Simulation summary

Q: What does r2SCAN give for the (100) surface of intermetallic Zr2Nb in P4/nmm, no. 129 (8.3 Å film)?
A: The average nearest-neighbor distance is 2.894 Å, the extent of the slab's atomic coordinates along the surface normal is 6.530 Å and the shortest nearest-neighbor distance is 2.616 Å.

Task: estimate the PBEsol result for the (001) surface of YCoGe2 in Cmcm (8.2 Å film).
Answer: average nearest-neighbor distance 2.478 Å, extent of the slab's atomic coordinates along the surface normal 6.442 Å and shortest nearest-neighbor distance 2.276 Å

Task: estimate the PBEsol result for a film, in (111) orientation, of intermetallic IrRh3 (about 11 Å thick, with Co for the outermost Ir).
Answer: average nearest-neighbor distance 2.613 Å, geometric thickness (center to center of the outermost atoms) 8.634 Å and first-neighbor distance from a substitutional site to the film's host atoms 2.587 Å

Q: What does r2SCAN give for the (110) surface of orthorhombic dicobalt silicide (8.8 Å film)?
A: The average nearest-neighbor distance is 2.287 Å, the extent of the slab's atomic coordinates along the surface normal is 8.311 Å and the shortest nearest-neighbor distance is 2.239 Å.